With r2SCAN, by a search for non-collinear orders, we obtain for InMn2NaS4 (#164) a total magnetization from a noncollinear calculation of 0.00 μB per formula unit. Calculations on Mn3WO6 (R3) with r2SCAN+U, by a search for non-collinear orders yield a total magnetization from a noncollinear calculation of 0.00 μB per formula unit. Calculations on MnSe (manganese(II) selenide) (#215) with r2SCAN+rVV10, by a search for non-collinear orders yield a total magnetization from a noncollinear calculation of 2.50 μB per formula unit. With r2SCAN, by a search for non-collinear orders, we obtain for Co3CdS4 (#215) a total magnetization from a noncollinear calculation of 0.00 μB per formula unit. With r2SCAN+U, by a search for non-collinear orders, we obtain for Al3Sc4FeO12 (#187) a total magnetization from a noncollinear calculation of 0.00 μB per formula unit. Calculations on Al3Mn5Ca2 (#139) with r2SCAN, by a search for non-collinear orders yield a total magnetization from a noncollinear calculation of 7.31 μB per formula unit. Calculations on CdMnS2 (P3m1) with r2SCAN, by a search for non-collinear orders yield a total magnetization from a noncollinear calculation of 0.00 μB per formula unit. Calculations on MgCdFe2S5 (P3m1) with r2SCAN, by a search for non-collinear orders yield a total magnetization from a noncollinear calculation of 0.00 μB per formula unit. Calculations on Mn4Si (#87) with LDA, by a search for non-collinear orders yield a total magnetization from a noncollinear calculation of 0.00 μB per formula unit. Calculations on Au3Pt9Fe4 (#221) with r2SCAN, by a search for non-collinear orders yield a total magnetization from a noncollinear calculation of 0.00 μB per formula unit. With r2SCAN, by a search for non-collinear orders, we obtain for Sr2MnSiF2 (P63/mmc) a total magnetization from a noncollinear calculation of 0.00 μB per formula unit. With r2SCAN, by a search for non-collinear orders, we obtain for CrTlSe2 (#166) a total magnetization from a noncollinear calculation of 3.01 μB per formula unit. With r2SCAN, by a search for non-collinear orders, we obtain for CdMn3S4 (Cmmm) a total magnetization from a noncollinear calculation of 0.00 μB per formula unit. Calculations on MnNaGe (#129) with LDA, by a search for non-collinear orders yield a total magnetization from a noncollinear calculation of 0.00 μB per formula unit. With r2SCAN, by a search for non-collinear orders, we obtain for CdZn2MnS4 (P3m1) a total magnetization from a noncollinear calculation of 0.00 μB per formula unit. With LDA, by a search for non-collinear orders, we obtain for AlMn3C (#221) a total magnetization from a noncollinear calculation of 5.03 μB per formula unit.